First-principles data

1. cadmium-doped GaAlAs$_{2}$ (P-4m2) with [Cd_Ga] = 1.4×10²¹ cm⁻³ (12.5% of that sublattice), neutral dopants arranged periodically in an ordered alloy, fixed undoped r2SCAN cell, without spin-orbit interaction: HSE06 on r²SCAN geometries (remark: not checked against measurements) Fermi level below the valence band edge (undoped host with as many holes in jellium) 0.297 eV
2. ZnTe (F-43m) with As on 3.12% of the Te sites (5.6×10²⁰ cm⁻³), periodic array of neutral dopants, at the undoped r2SCAN+rVV10 lattice, no spin-orbit coupling: r2SCAN (remark: not checked against measurements) Fermi level below the valence band edge (undoped host with as many holes in rigid bands) 0.160 eV, density of states at the Fermi level (undoped host with as many holes in rigid bands) 5.3e+21 per eV per cm³
3. F-43m BP with [Be_B] = 1.3×10²¹ cm⁻³ (3.12% of B sites), periodic charge-neutral doping, pristine r2SCAN lattice constants, SOC not included: HSE06 on r²SCAN geometries (remark: not checked against measurements) Fermi level below the valence band edge 0.347 eV, Fermi level below the conduction band edge 2.199 eV
4. MoSe$_{2}$ (2H polytype, P63/mmc) containing 6.7×10²⁰ Zr atoms per cm³ on 4.17% of its Mo lattice sites, layered crystal in bulk form, neutral dopant superlattice, r2SCAN+rVV10 cell parameters of the undoped host, SOC excluded: r²SCAN on r²SCAN+rVV10 geometries (remark: not checked against measurements; the sampled k-points may miss some valleys) Fermi level below the valence band edge (undoped host with as many holes in jellium) 0.399 eV
5. In-site-doped InSb (F-43m) with 9.0×10²⁰ Mg atoms per cm³ (6.25% of that sublattice), periodically repeated neutral impurity, at the pure host's r2SCAN+rVV10 lattice constants, SOC not included: TASK on r²SCAN geometries (remark: not checked against measurements) Fermi level below the valence band edge (undoped host with as many holes in jellium) 0.322 eV
6. F-43m GaSb with [Cd_Ga] = 1.1×10²¹ cm⁻³ (6.25% of Ga sites), periodically repeated neutral impurity, at the pure host's r2SCAN+rVV10 lattice constants, SOC not included: r2SCAN (remark: not checked against measurements) Fermi level below the valence band edge 0.361 eV, Fermi level below the conduction band edge 0.844 eV
7. diamond (space group Fd-3m) doped with 3.12 at.% substitutional boron on carbon sites (5.5×10²¹ atoms/cm³), periodic charge-neutral doping, pristine r2SCAN lattice constants, SOC not included: TASK on r²SCAN geometries (remark: not checked against measurements; the Fermi level is uncertain) Fermi level below the valence band edge 0.849 eV, Fermi level below the conduction band edge 5.016 eV
8. Al-site-doped AlAs (F-43m) with 6.8×10²⁰ Mg atoms per cm³ (3.12% of that sublattice), periodic charge-neutral doping, pristine r2SCAN lattice constants, SOC not included: HSE06 on r²SCAN geometries (remark: not checked against measurements) Fermi level below the valence band edge (undoped host with as many holes in rigid bands) 0.150 eV, density of states at the Fermi level (undoped host with as many holes in rigid bands) 6.7e+21 per eV per cm³
9. magnesium-doped GaAlAs$_{2}$ (P-4m2) with [Mg_Al] = 1.4×10²¹ cm⁻³ (12.5% of that sublattice), neutral dopants arranged periodically in an ordered alloy, fixed undoped r2SCAN cell, without spin-orbit interaction: HSE06 on r²SCAN geometries (remark: not checked against measurements) Fermi level below the valence band edge (undoped host with as many holes in rigid bands) 0.292 eV, density of states at the Fermi level (undoped host with as many holes in rigid bands) 7.4e+21 per eV per cm³
10. thallium-doped Si$_{3}$Ge (P-4m2) with [Tl_Si] = 1.5×10²¹ cm⁻³ (4.17% of that sublattice), ordered alloy, neutral dopants (periodic supercell), site neighbored by 2 Si and 2 Ge, pristine r2SCAN lattice, site symmetry mm2, spin-orbit coupling excluded: LAK on r²SCAN geometries (remark: not checked against measurements; another form is close in energy, and other methods may prefer it; the band is ill-defined at some k-points; the Fermi level is uncertain) Fermi level below the valence band edge 0.379 eV, Fermi level below the conduction band edge 1.017 eV
11. F-43m BAs with [Ge_As] = 1.1×10²¹ cm⁻³ (3.12% of As sites), periodic charge-neutral doping, pristine r2SCAN lattice constants, SOC not included: TASK on r²SCAN geometries (remark: not checked against measurements) Fermi level below the valence band edge (undoped host with as many holes in rigid bands) 0.440 eV, density of states at the Fermi level (undoped host with as many holes in rigid bands) 4.2e+21 per eV per cm³